Task: estimate the DFT (LDA) result for MgCdZn2Se2S2 (space group C2) (-2.25% (001) biaxial strain, out-of-plane dimension fixed).
Answer: calculated smallest direct gap 1.564 eV